Simulation summary

| crystal | symmetry | functional | result |
|---|---|---|---|
| V3CrPt12 | P4/mmm | r2SCAN meta-GGA | μ_Cr 3.29 μB |
| ZnNiMoO(PO4)2 | Pnma | r²SCAN+U | μ_Ni 1.70 μB; μ_Mo -1.03 μB |
| Y2ZrZn6 | P6/mmm | r2SCAN meta-GGA | μ_Y 0.03 μB; μ_Zr 0.31 μB |
| Rb3WF7 | P4/mbm | r²SCAN+U | μ_W 0.91 μB |
| C11H16Cl3N3OV | P21 | r²SCAN+rVV10 | μ_V 0.67 μB; μ_O -0.12 μB |
| Cs2Pt3USe6 | Fmmm | r²SCAN+rVV10 | μ_U 1.91 μB |
| CoNi2 | Pnma | r2SCAN meta-GGA | μ_Co 2.01 μB |
| VIr4Ga3 | I4/mmm | r2SCAN meta-GGA | μ_V 0.20 μB |
| ScMo2Fe9 | R-3m | r2SCAN meta-GGA | μ_Sc -0.43 μB; μ_Mo -0.28 μB |
| Sc2FePt | P4/mmm | r2SCAN meta-GGA | μ_Sc -0.30 μB; μ_Fe 2.49 μB; μ_Pt 0.04 μB |
| In3NpCl6 | P21/c | r²SCAN+U | μ_Np 3.70 μB |
| AcPaMoO6 | Pc | r2SCAN meta-GGA | μ_Pa 0.11 μB; μ_Mo 0.98 μB |
| Sc2Ru3Cu | R-3m | r2SCAN meta-GGA | μ_Sc -0.10 μB; μ_Ru 0.39 μB |
| CaMnF4 | C2/c | r²SCAN+U | μ_Mn 4.20 μB |
| BaV(BO3)2 | R-3 | r²SCAN+U | μ_V 0.84 μB |
| TlNiAu2O6 | C2/c | r²SCAN+U | μ_Ni 1.14 μB |
| Cr2Ni9Sn | P4/mmm | r2SCAN meta-GGA | μ_Cr 2.53 μB |
| MnNi2Pd | P4/mmm | r2SCAN meta-GGA | μ_Mn 3.79 μB; μ_Ni 0.78 μB; μ_Pd 0.29 μB |
| CaNi(SeO4)2 | R-3 | r²SCAN+U | μ_Ni 1.73 μB |
| SrY2In2 | P4/mbm | r2SCAN meta-GGA | μ_Y 0.14 μB |
| EuGeSbO6 | P312 | r2SCAN meta-GGA | μ_Eu 5.97 μB |
| LaMn2Al3 | P6/mmm | r2SCAN meta-GGA | μ_Mn 3.62 μB; μ_Al -0.09 μB |
| AcCoRuO6 | P312 | r²SCAN+U | μ_Co -0.09 μB; μ_Ru 1.15 μB; μ_O 0.07 μB |
| Ba3Al2UO8 | P-3m1 | r²SCAN+U | μ_U 1.66 μB |
| TiCrCo2 | P4/mmm | r2SCAN meta-GGA | μ_Ti -0.53 μB; μ_Cr 2.37 μB; μ_Co 1.28 μB |
| Ti3FeIr2GaAl2 | Amm2 | r2SCAN meta-GGA | μ_Fe 2.15 μB |
| K2NaPuF8 | I4/mmm | r2SCAN meta-GGA | μ_Pu 2.76 μB |
| CaLa5Sn3 | P63/mcm | r2SCAN meta-GGA | μ_Sn -0.05 μB |
| MnCo6As4 | P-6m2 | r2SCAN meta-GGA | μ_Mn 4.18 μB |
| C12H12Cl2CuN4O10 | P-1 | r²SCAN+rVV10 | μ_Cu 0.68 μB |
| LiEuAs | Pnma | r2SCAN meta-GGA | μ_Eu 6.86 μB; μ_As -0.08 μB |
| LiAmSe2 | R-3m | r2SCAN meta-GGA | μ_Am 6.02 μB; μ_Se -0.15 μB |